Calculated properties

## extra Be atom in organosilicate glass (SiCOH) with CH$_{2}$ as a quarter of its bridges, ground-state site in each structural model, averaged over models
DD-PBE0 on r2SCAN geometries results
remark: not checked against measurements; the glass is a bond-switching model
trap level E$_{t}$ − E$_{v}$ (0/+2): 4.10 eV

## magnesium oxide (Fm$\bar{3}$m, cubic), complex of N substituting for O and the O vacancy, charge +2, spin 1/2, about C2 symmetry, nucleus: Mg with 4 O at 1.96 to 2.09 Å and 1 N at 2.07 Å, 2.07 Å from the atom with the most spin, mean of 2 alike
PBEsol on HSE06 geometries results
C$_{Q}$(²⁵Mg): -9.08 MHz
spin density integrated over the atom's Voronoi cell: -0.008 electrons